First-principles data

amorphous InGaZnO4 (cooled at 270 K/ps), O atom (bonded to 1 Ga and 3 Zn; 2.98 Å from the defect) at interstitial H (charge -1; as H on metal; nearest metals Zn at 1.7 Å, In at 1.8 Å, Zn at 2.9 Å, Ga at 3.2 Å and In at 3.4 Å); DFT (r2SCAN) (remark: such values missed their lab check; a learned potential made the glass; usually not the lowest form at this charge; includes a lasting rearrangement of the glass; the sign means little, as η is near 1); ¹⁷O quadrupolar coupling constant C_Q 2.80 MHz; EFG tensor asymmetry 0.92